the reaction SiHCl3* → SiCl3* + H* on Co/Si-terminated CoSi(100) precovered with 1.3 iPr-amd per nm², 1.56 nm² cell, iPr-amd: N,N'-diisopropylacetamidinate by rev-vdW-DF2 (remark: this method missed its lab check on clean surfaces' barriers; any barrier to entering the layer is left out) => E_a,app (from the gas-phase reactant) -0.06 eV
clean GaAs(110), reaction ZnEt2 → ZnEt* + Et* (dissociative adsorption), lateral cell area of 1.35 nm² by r2SCAN+rVV10 => ZPE correction to the adsorption energy of the unreacted adsorbed state 0.00 eV, ΔZPE of reaction (separated reactants → product) 0.01 eV
single Bi adatom at a type-A step edge (square microfacet) of Ni(111) by RPBE => relative energy of the lower-edge step site (terrace = 0) -0.690 eV
a-SiO2 surface at a coverage of 4.1 OH/nm², band of the rock of CH2 bonded to C and N (mixed with the rock of CH2 bonded to two C; bend of OH bonded to Si; the higher in wavenumber of 2 such; one mode per cell) at the reacting site after the step O-H* + SiMe3(NC4H8) → O-SiMe2(NC4H8)* + CH4, A_cell = 1.5 nm² by r2SCAN+rVV10 (remark: such values missed their lab check in r2SCAN+rVV10; one small patch, and a learned potential made the glass; the product may have lower forms) => ν̃_harm 1148 cm-1
parallel-stacked bilayer MgCl2 in the AbC BcA configuration, anion positions in capital letters, lowest atomic plane first by HSE06 on r2SCAN+rVV10 geometries (remark: not checked against measurements; the conduction edge is a shallow state that may depend on the vacuum's width) => calculated band-gap energy 7.35 eV
first reaction intermediate formed when H3PO4 breaks the Ge-O bond of Ge(OGeH3)(OH)2-OGeH3 (a model cluster for GeO2) in water, 3 further explicit waters, etchant at 1 mol/L, associative path; at this point: adduct by B3LYP-D4/C-PCM => germanium–oxygen separation along the bond to the leaving group 1.819 Å
amorphous multicomponent oxide with In, Ga and Zn cations in a mole ratio of 1:2:1, Ga atom (bonded to 4 O; 2.88 Å from the defect) at interstitial H (charge -1; as a hydroxyl; nearest metals Ga at 2.2 Å, Zn at 2.4 Å, Zn at 2.5 Å, Ga at 2.5 Å and Zn at 2.6 Å) by HSE06 on r2SCAN geometries (remark: such values missed their lab check; a learned potential made the glass; metals trap two of the electrons, and in HSE06 such forms are almost never as stable as charge +1; includes a lasting rearrangement of the glass) => ⁷¹Ga quadrupole coupling constant (C_Q) 21.3 MHz
TaN (tantalum nitride) (P-6m2), platinum impurity atoms dissolved, chemical-potential range limited by precipitation of the pure elements or by vacancies forming spontaneously, without other compounds as competing phases by PBEsol on r2SCAN geometries (remark: not checked against measurements; this route is in doubt) => equilibrium interstitial diffusion activation energy Q in the Ta-rich limit, measured from its lowest-energy site 10.17 eV, equilibrium interstitial diffusion activation energy Q in the N-rich limit, measured from its lowest-energy site 12.84 eV
As dangling-bond defect (two As–Ga back bonds, one As–Al) in the interfacial region of Al2O3 on As-terminated GaAs(001), 1.0 Å into the GaAs from interface 2, the lower As-terminated (001) face of GaAs against Al2O3, total charge +1, reaction: among the atoms of As-H, a step that breaks As-H and forms As-H and As-As by HSE06 + transition-state theory with a kT/h prefactor (remark: one path at one site in one model; a more direct path may be much lower; the atom ends bonded to another, not bare; not checked against measurements) => log10(k_reverse [s⁻¹]) at 125 °C, incl. ZPE -4.1, log10(k_reverse [s⁻¹]) at 400 °C, incl. ZPE 3.1
monoclinic zirconia (P21/c), Cl-F pair (Cl_{O}–F_{i}), charge -1, spin 1/2, on the O site with 3 Zr at a mean 2.09 Å, about C1 symmetry, nucleus: Zr with 7 O at 2.06 to 2.28 Å, 3.16 Å from the atom with the most spin by DD-PBE0 on HSE06 geometries => Voronoi spin population of the atom 0.137 electrons
F/a-HfO2 at 6.7 F atoms nm⁻², Cl atom (bonded to Si, and to Hf of the surface) of intact adsorbed SiCl4, coverage 0.84 × 10¹⁴ cm⁻² by PBEsol ΔSCF on r2SCAN+rVV10 geometries (remark: its lab check passed, but had no case like this; one small patch, and a learned potential made the glass; the surface is metastable, as it has a lower form; at best metastable, as a reacted form is lower) => BE(Cl 2p3/2) relative to E_vac of the surface prior to adsorption (single-line experimental calibration) 206.54 eV
the reaction vtms* → Si(CH3)3* + CH2CH* on Al/Cu-terminated η2-CuAl(001) (axes b < c < a), vtms: vinyltrimethylsilane, SiC5H12 by RPBE//rev-vdW-DF2 (remark: not checked against measurements) => ΔE of reaction with adsorbates at infinite separation 0.73 eV
cubic zinc sulfide, vacancy on the S sublattice, net spin moment: 1 μB for charge -1, 0 μB for charge -2 by r²SCAN (remark: this method missed its lab check) => (−2/−1) charge transition level above the VBM 2.55 eV, (−2/−1) charge transition level below the CBM 0.16 eV
CuAu-type In0.5Ga0.5As, Au incorporated on the Ga sublattice, net spin moment: 0 μB for charge 0, 1 μB for charge -1 by r²SCAN (remark: the spin is unsure; this method missed its lab check) => (−1/0) charge transition level above the VBM 0.22 eV, (−1/0) charge transition level below the CBM 0.08 eV
rhombohedral BaTiO3 (R3m), Pd on Ti's site, in the growth that favours it most, with chemical potentials relative to the elements of -0.08 eV for Pd and -8.65 eV for Ti by r2SCAN with HSE06 band edges (remark: not checked against measurements) => ΔE_f(q = +1) with the Fermi energy at the VBM -0.15 eV, ΔE_f(q = 0) with the Fermi energy at the VBM 0.54 eV, ΔE_f(q = -1) with the Fermi energy at the VBM 2.63 eV, ΔE_f(q = -2) with the Fermi energy at the VBM 4.72 eV, defect formation energy at mid-gap 0.54 eV
vapor-phase ligand metathesis of ScBr3 with SiH(CH3)3 giving ScHBr2 and SiBr(CH3)3 by CCSD(T)//ωB97X-D3(BJ) (remark: not checked against measurements) => ΔH_r(T = 298 K) 117.3 kJ mol⁻¹